DFT results

intermetallic La2Al3Sn (Pmm2, No. 25) by r2SCAN, for the best-conducting or the mean polarisation (remark: above a zero of ε1 at 0.68 eV that is too damped to count) → energy of the lowest plasmon for the best-conducting or the mean polarisation 12.80 eV
intermetallic Zr5Cu6 (Cmmm, No. 65) by r2SCAN, for the best-conducting or the mean polarisation (remark: above a zero of ε1 at 0.67 eV that is too damped to count) → energy of the lowest plasmon for the best-conducting or the mean polarisation 14.66 eV
strontium copper silicide SrCu4Si (Cmmm, No. 65) by r2SCAN, for the best-conducting or the mean polarisation (remark: above a zero of ε1 at 2.56 eV that is too damped to count) → energy of the lowest plasmon for the best-conducting or the mean polarisation 12.66 eV
Sc5Sb4S (R-3m, No. 166) by r2SCAN+rVV10, for the best-conducting or the mean polarisation (remark: above a zero of ε1 at 0.72 eV that is too damped to count) → energy of the lowest plasmon for the best-conducting or the mean polarisation 16.32 eV
Zr2NiGe2 (C2/m) by r2SCAN, for the best-conducting or the mean polarisation (remark: above a zero of ε1 at 0.99 eV that is too damped to count) → energy of the lowest plasmon for the best-conducting or the mean polarisation 17.76 eV
calcium copper germanide Ca2CuGe2 (C2/m, No. 12) by r2SCAN, for the best-conducting or the mean polarisation (remark: above a zero of ε1 at 1.15 eV that is too damped to count) → energy of the lowest plasmon for the best-conducting or the mean polarisation 14.17 eV
intermetallic BaCdGa3 (I-4m2, No. 119) by r2SCAN, for the best-conducting or the mean polarisation (remark: above a zero of ε1 at 1.30 eV that is too damped to count) → energy of the lowest plasmon for the best-conducting or the mean polarisation 11.34 eV
ThCo2Ga3 (P6/mmm) by r2SCAN, for the best-conducting or the mean polarisation (remark: above a zero of ε1 at 1.37 eV that is too damped to count) → energy of the lowest plasmon for the best-conducting or the mean polarisation 15.07 eV
rock-salt TbS by r2SCAN, for the best-conducting or the mean polarisation → energy of the lowest plasmon for the best-conducting or the mean polarisation 3.03 eV
SmFeCo (Imma) by r2SCAN, for the best-conducting or the mean polarisation (remark: above a zero of ε1 at 0.49 eV that is too damped to count) → energy of the lowest plasmon for the best-conducting or the mean polarisation 14.18 eV
Hf3C2N (Immm, No. 71), wavelength: 555, thickness: 200 by PBEsol, for the best-conducting or the mean polarisation (remark: above a zero of ε1 at 1.69 eV that is too damped to count) → energy of the lowest plasmon for the best-conducting or the mean polarisation 21.15 eV
yttrium tantalum oxide Y6TaO12 (R-3, No. 148) by r2SCAN, for the best-conducting or the mean polarisation → energy of the lowest plasmon for the best-conducting or the mean polarisation 1.03 eV